Calculated properties

crystal & space group & case & theory & remark & result \\
\hline
zinc-blende SiC & - & substitutional niobium on the silicon site (NbSi), minimum-energy configuration at every charge state & r2SCAN & not checked against measurements & isotropic principal value of the elastic dipole (positive if it expands the crystal) (charge +1, Fermi level at the valence band top) 10.5 eV \\
CsCl-type NiAl & - & substitutional zirconium on the nickel site (ZrNi) & r2SCAN & not checked against measurements & isotropic principal value of the elastic dipole (positive if it expands the crystal) 18.9 eV \\
cubic CaF2 & - & substitutional yttrium on the calcium site (YCa), minimum-energy configuration at every charge state & HSE06 & not checked against measurements & isotropic principal value of the elastic dipole (positive if it expands the crystal) (charge +1, Fermi level at the valence band top) -0.2 eV \\
diamond (C) & - & substitutional manganese dopant, in its lowest form at each charge & DD-r2SCAN & - & isotropic principal value of the elastic dipole (positive if it expands the crystal) (charge +1, Fermi level at the valence band top) 26.3 eV \\
Au & - & substitutional chromium (CrAu) & RPBE & the same calculation in PBEsol missed its lab check & isotropic principal value of the elastic dipole (positive if it expands the crystal) -1.6 eV \\
Ni & - & substitutional zirconium (ZrNi) & PBEsol & the same calculation in RPBE missed its lab check & isotropic principal value of the elastic dipole (positive if it expands the crystal) 13.2 eV \\
diamond cubic Si & Fd-3m & interstitial Zn, in its lowest form at each charge & HSE06 & - & isotropic principal value of the elastic dipole (positive if it expands the crystal) (charge 0) 6.3 eV \\
TiN & - & substitutional tin on the titanium site (SnTi) & PBEsol & not checked against measurements & isotropic principal value of the elastic dipole (positive if it expands the crystal) 13.1 eV \\
MgO & - & substitutional copper on the magnesium site (CuMg), minimum-energy configuration at every charge state & HSE06 & not checked against measurements & isotropic principal value of the elastic dipole (positive if it expands the crystal) (charge -1, Fermi level at the valence band top) 4.9 eV \\
GaP & - & silicon interstitial (Si_i), most stable configuration on the diffusion path & HSE06 & a rival form or path lies close; not checked against measurements & isotropic principal value of the elastic dipole (positive if it expands the crystal) (charge +2, Fermi level at the valence band top) 11.9 eV \\
Ge & - & substitutional tin (SnGe), minimum-energy configuration at every charge state & HSE06 & - & isotropic principal value of the elastic dipole (positive if it expands the crystal) (charge 0) 4.8 eV \\
B2 RuAl & Pm-3m & Pd on Ru's site & RPBE & not checked against measurements & isotropic principal value of the elastic dipole (positive if it expands the crystal) 1.5 eV \\
zinc-blende SiGe & F-43m & substitutional tantalum on the silicon site (TaSi), ordered alloy, ground-state structure in each charge state & r2SCAN & not checked against measurements & isotropic principal value of the elastic dipole (positive if it expands the crystal) (charge -1, Fermi level at the valence band top) 5.7 eV \\
rock-salt TiC & Fm-3m & Cd on Ti's site & PBEsol & not checked against measurements & isotropic principal value of the elastic dipole (positive if it expands the crystal) 11.0 eV \\
cubic BAs & F-43m & vacancy of As, in its lowest form at each charge & DD-r2SCAN & the same atoms are lower as another defect; not checked against measurements & isotropic principal value of the elastic dipole (positive if it expands the crystal) (charge +1, Fermi level at the valence band top) -1.1 eV \\
fluorite-type CoSi2 & Fm-3m & substitutional tin on the silicon site (SnSi) & PBEsol & not checked against measurements & isotropic principal value of the elastic dipole (positive if it expands the crystal) 12.1 eV \\
Ir & - & carbon interstitial (C_i), most stable configuration on the diffusion path & RPBE & the same calculation in PBEsol missed its lab check & isotropic principal value of the elastic dipole (positive if it expands the crystal) 17.4 eV \\
fluorite-type NiSi2 & - & substitutional aluminum on the silicon site (AlSi) & r2SCAN & not checked against measurements & isotropic principal value of the elastic dipole (positive if it expands the crystal) 0.3 eV \\
Al & - & substitutional iridium (IrAl) & RPBE & the same calculation in PBEsol missed its lab check & isotropic principal value of the elastic dipole (positive if it expands the crystal) -4.9 eV \\
Ag & Fm-3m & Pd on Ag's site & RPBE & the same calculation in PBEsol missed its lab check & isotropic principal value of the elastic dipole (positive if it expands the crystal) -1.8 eV \\
zinc-blende AlAs & F-43m & interstitial O, in the lowest form on its migration path & PBEsol & a rival form or path lies close; not checked against measurements & isotropic principal value of the elastic dipole (positive if it expands the crystal) (charge -2, Fermi level at the valence band top) 0.5 eV \\
Mo & - & substitutional tin (SnMo) & PBEsol & this method missed its lab check & isotropic principal value of the elastic dipole (positive if it expands the crystal) 6.6 eV \\
W & Im-3m & Cu on W's site & PBEsol & this method missed its lab check & isotropic principal value of the elastic dipole (positive if it expands the crystal) -6.0 eV \\
Rh & - & substitutional iridium (IrRh) & r2SCAN & the same calculation in PBEsol missed its lab check & isotropic principal value of the elastic dipole (positive if it expands the crystal) 0.8 eV \\
Ta & Im-3m & Mo on Ta's site & PBEsol & this method missed its lab check & isotropic principal value of the elastic dipole (positive if it expands the crystal) -3.4 eV \\
B20 CoSi & P213 & substitutional arsenic on the silicon site (AsSi) & PBEsol & a doubtful electronic state; not checked against measurements & isotropic principal value of the elastic dipole (positive if it expands the crystal) 4.3 eV \\